Simulation summary

1. rhombohedral molybdenum(IV) selenide (MoSe2) in R3m, #160, carriers: electrons: full matrix elements in PBEsol, on HSE06's bands (remark: not converged) electron mobility from full matrix elements 450 cm²/(V s)